GFN1-xTB (tight binding) predicts that In5P3As2 [Imm2] has a minimum optical phonon frequency ω_min at the Γ point (imaginary modes negative) of 34.19 1/cm. PET-OMAD-S (machine-learned potential) predicts that In₂GaAlAs₄ [P3m1] has a minimum optical phonon frequency ω_min at the Γ point (imaginary modes negative) of 36.33 1/cm.